Calculated properties

Calculations on C on Si's site next to a vacancy of Si in 3C-SiC [F-43m] (3C polytype, charge -1, Cs symmetry, atom: the defect's C, with 4 C as neighbours) with r2SCAN meta-GGA yield an on-site force constant along the stiffest axis (all other atoms fixed) of 26.4 eV/Å², an on-site force constant along the intermediate principal axis (all other atoms fixed) of 20.7 eV/Å² and a smallest eigenvalue of the on-site force-constant matrix with all other atoms held fixed of 17.2 eV/Å².